Computed values

| crystal | symmetry | system | functional | remark | result |
|---|---|---|---|---|---|
| ZrRu6P4 | P-6m2 | neutral P-on-Ru antisite (4-fold site), 33-atom cell | N12 | - | electronic DOS in a window of about ±0.4 eV centered on the Fermi energy 0.448 states/eV per atom |
| Cu₂ZnO₄ | R3m, no. 160 | - | HSE06 | - | electronic DOS in a window of about ±0.4 eV centered on the Fermi energy 0.225 states/eV per atom |
| Cu₁₅In₄ | P4/mmm, no. 123 | Pd replacing Cu (Pd_{Cu}) (site 4 of 6), x_Pd = 6.67% | LDA | - | electronic DOS in a window of about ±0.4 eV centered on the Fermi energy 0.292 states/eV per atom |
| YCu₃Al₂ | P6/mmm, no. 191 | - | r2SCAN+SOC | - | electronic DOS in a window of about ±0.4 eV centered on the Fermi energy 0.404 states/eV per atom |
| WP2 | C2/m | Sb substituting for W, 1 in 12 | PBEsol | - | electronic DOS in a window of about ±0.4 eV centered on the Fermi energy 0.349 states/eV per atom |
| TaNb₂WSe₈ | Pmm2, no. 25 | neutral antisite W on the Ta sublattice (W_{Ta}), 48 atoms/cell | r2SCAN+D3(BJ) | - | electronic DOS in a window of about ±0.4 eV centered on the Fermi energy 0.459 states/eV per atom |
| MgCoNi₂C | P4/mmm, no. 123 | neutral antisite Mg on the Co sublattice (Mg_{Co}), 30 atoms/cell | r2SCAN | - | electronic DOS in a window of about ±0.4 eV centered on the Fermi energy 0.586 states/eV per atom |
| La₂Ir₃CoSi₄ | P4̄m2, no. 115 | neutral antisite Si on the Ir sublattice (Si_{Ir}) (site 1 of 3), 30 atoms/cell | r2SCAN | - | electronic DOS in a window of about ±0.4 eV centered on the Fermi energy 0.426 states/eV per atom |
| Zr3Pd3Zn2Al | Amm2 | neutral Pd interstitial, 27-atom cell | PBEsol | doubtful: it relaxed to a cell whose proportions differ from the given one's by over 8% | electronic DOS in a window of about ±0.4 eV centered on the Fermi energy 0.616 states/eV per atom |
| AuAg₁₅In₄ | P4/mmm, no. 123 | neutral Ag-site vacancy (V_{Ag}) (site 5 of 6), 40 atoms/cell | EV93 | - | electronic DOS in a window of about ±0.4 eV centered on the Fermi energy 0.311 states/eV per atom |
| BaRuIn3 | R-3m | Ag substituting for Ru, 1 in 7 | r2SCAN | - | electronic DOS in a window of about ±0.4 eV centered on the Fermi energy 0.465 states/eV per atom |
| MoSi2-type Au₂Al | I4/mmm, no. 139 | Ga replacing Al (Ga_{Al}), 1 of 16 replaced | SOGGA11 | - | electronic DOS in a window of about ±0.4 eV centered on the Fermi energy 0.244 states/eV per atom |
| MoN | P6₃/mmc, no. 194 | - | PBEsol | doubtful: the average over energy may be far from the value at the Fermi level itself, and can even change the other way | electronic DOS in a window of about ±0.4 eV centered on the Fermi energy 0.403 states/eV per atom |
| LaRhSi | P2₁3, no. 198 | Ge replacing Si (Ge_{Si}), 1 of 8 replaced | vdW-DF2 | - | electronic DOS in a window of about ±0.4 eV centered on the Fermi energy 0.482 states/eV per atom |
| In₂PSb | P3m1, no. 156 | Sn replacing P (Sn_{P}), 1 of 9 replaced | HSEsol | - | electronic DOS in a window of about ±0.4 eV centered on the Fermi energy 0.146 states/eV per atom |
| FeNi₇ | P6̄m2, no. 187 | - | r2SCAN | - | electronic DOS in a window of about ±0.4 eV centered on the Fermi energy 1.164 states/eV per atom; spin polarization near EF -75.12 %; highest spin moment of any atom 2.799 Bohr magnetons |
| HfTi₃As₂P₂ | P3m1, no. 156 | Se replacing P (Se_{P}) (next to 6 Ti), 1 of 8 replaced | HSE12 | - | electronic DOS in a window of about ±0.4 eV centered on the Fermi energy 0.241 states/eV per atom |
| HfZr₂Zn₃ | P4/mmm, no. 123 | neutral Zr-site vacancy (V_{Zr}), 24 atoms/cell | PBEsol | - | electronic DOS in a window of about ±0.4 eV centered on the Fermi energy 0.774 states/eV per atom |
| LaZnIn | P6₃mc, no. 186 | Mg replacing Zn (Mg_{Zn}), 1 of 8 replaced | MS0 | - | electronic DOS in a window of about ±0.4 eV centered on the Fermi energy 0.323 states/eV per atom |
| Sc4BiAsSe2 | P2/m | S substituting for Se (site 2 of 2), 1 in 8 | HSE12 | - | electronic DOS in a window of about ±0.4 eV centered on the Fermi energy 0.308 states/eV per atom |
| Mg₂NiAl₃ | P6₃/mmc, no. 194 | neutral Al-site vacancy (V_{Al}), 36 atoms/cell | HSE06 | - | electronic DOS in a window of about ±0.4 eV centered on the Fermi energy 0.267 states/eV per atom |
| B₆C | R3̄m, no. 166 | - | HSE06 | - | electronic DOS in a window of about ±0.4 eV centered on the Fermi energy 0.093 states/eV per atom |
| TiV3In2C2 | P3m1 | - | r2SCAN | - | electronic DOS in a window of about ±0.4 eV centered on the Fermi energy 0.590 states/eV per atom |
| Zr₄SiC₂ | Cmcm, no. 63 | B replacing C (B_{C}), 1 of 8 replaced | r2SCAN+SOC | - | electronic DOS in a window of about ±0.4 eV centered on the Fermi energy 0.469 states/eV per atom |